{"formula": "Be3 Mg1 O4", "sg": "#121", "xc": "DFT (PBE)", "electron effective mass [electron masses]": 0.47}
{"formula": "S1 Se1 W1", "sg": "#8", "case": "+3% uniaxial strain along [010]", "xc": "PBE+D3(BJ)", "electron effective mass [electron masses]": 0.51}
{"formula": "Li1 Nb1 S3", "sg": "#161", "case": "+1% biaxial strain in the (0001) plane", "xc": "DFT (PBE)", "remark": "doubtful: the result may have an error that comes from the set-up or the analysis", "electron effective mass [electron masses]": 0.61}
{"formula": "Hg1 S4 Zn3", "sg": "#156", "xc": "DFT (PBEsol)", "electron effective mass [electron masses]": 0.11}